Simulation summary

At the SevenNet-l3i5 (machine-learned potential) level, ordered LiAuSnSb₁.₅As₀.₅ in Fmm2, orthorhombic shows a formation energy of -0.2 eV/atom.
According to DFT (PBE), AgAu₂Sn in F4̄3m, cubic has a formation energy of 0.0 eV/atom.
According to r²SCAN+D4, MgZn₆O₇ in Imm2, orthorhombic (remark: doubtful: it includes the strain energy of another functional's geometry) has a formation energy of -1.9 eV/atom.
At the DFT (PBEsol) level, Cd₃Mg₄S₄Se₃ in R3m, rhombohedral shows a formation energy of -1.0 eV/atom.